According to r²SCAN, CrO (P4_2/mmc) has a maximum local magnetic moment of 2.77 μ_B, a μ_0M_s of 0.00 T and a ferromagnetic stabilization energy relative to the lowest competing magnetic order of -317 meV per magnetic atom.
According to r²SCAN, Tl3CuBr5 (C2/c) has a maximum local magnetic moment of 0.47 μ_B, a μ_0M_s of 0.04 T and a ferromagnetic stabilization energy relative to the lowest competing magnetic order of 0.0 meV per magnetic atom.